Computed values

[DD-RSH-CAM] Na2BiSbTe4 (No. 10), Ti-on-Sb substitution, 1 in 4: net spin moment of the cell = 1 μB, largest spin moment on one atom = 0.958 μB
[r²SCAN+rVV10] gamma-CuMoO4, N-on-O substitution (site 6 of 12), 1 in 24: net spin moment of the cell = 5 μB, largest spin moment on one atom = 0.690 μB
[DFT-PBEsol] Ba2ZrTiO6 (No. 225), neutral interstitial Ti, 40-atom cell (remark: doubtful: the moment doesn't fit the electron count, so bands are partly filled on this k-mesh): net spin moment of the cell = 3.111 μB, largest spin moment on one atom = 1.218 μB
[DFT-r2SCAN] CdZn7S7Se (No. 156), Br-on-Se substitution, 1 in 4 (remark: doubtful: the moment doesn't fit the electron count, so bands are partly filled on this k-mesh): net spin moment of the cell = 0.778 μB, largest spin moment on one atom = 0.065 μB
[DFT-PBEsol] Rb2Sb2Al2O7 (No. 164), H-on-O substitution (5-fold site), 1 in 14: net spin moment of the cell = 1 μB, largest spin moment on one atom = 0.276 μB
[B1WC] ordered In0.5Ga0.5Se (No. 51), Pb-on-In substitution, 1 in 8 (remark: doubtful): net spin moment of the cell = 0.500 μB, largest spin moment on one atom = 0.071 μB
[DFT-r2SCAN] Co3B2O6 kotoite, In-on-Co substitution (site 2 of 2), 1 in 12 (remark: not the ground state): net spin moment of the cell = 32 μB, largest spin moment on one atom = 2.656 μB
[r²SCAN+D3(BJ)] ScZn3InO6 (No. 160), Cd-on-In substitution, 1 in 4: net spin moment of the cell = 0.999 μB, largest spin moment on one atom = 0.137 μB
[DFT-PBEsol] BaMgS2O8 (R-3), neutral S vacancy, 48-atom cell: net spin moment of the cell = 6 μB, largest spin moment on one atom = 1.386 μB
[TASK] RbSnCl3 (R-3), Tl substituting for Sn, 12.5% Tl: net spin moment of the cell = 1 μB, largest spin moment on one atom = 0.082 μB
[DFT-r2SCAN] CaTiGeO5 (No. 15), Bi-on-Ge substitution, 1 in 4: net spin moment of the cell = 1 μB, largest spin moment on one atom = 0.282 μB
[rVV10] WMo3S4Te4 (P-6m2), neutral Mo vacancy (next to 6 Te), 48-atom cell (remark: doubtful): net spin moment of the cell = 0.183 μB, largest spin moment on one atom = 0.043 μB
[PBEsol+U+SOC] CdI2-type HfS2, Cr-on-Hf substitution, 1 in 9 (remark: doubtful: the moment doesn't fit the electron count, so bands are partly filled on this k-mesh): net spin moment of the cell = 2.929 μB, largest spin moment on one atom = 3.046 μB, largest orbital moment on one atom, in size = 0.026 μB
[r²SCAN+rVV10] HfS3 (No. 11), Ir-on-Hf substitution, 25% Ir: net spin moment of the cell = 1 μB, largest spin moment on one atom = 0.426 μB
[DFT-r2SCAN] TiI2O7 (No. 36), N-on-O substitution (site 1 of 4), 1 in 28: net spin moment of the cell = 1 μB, largest spin moment on one atom = 0.664 μB
[DFT-PBEsol] AlB2As3 (No. 156), Si-on-As substitution (next to 3 Al and 1 B), 1 in 27 (remark: doubtful): net spin moment of the cell = 0.000 μB, largest spin moment on one atom = 0.000 μB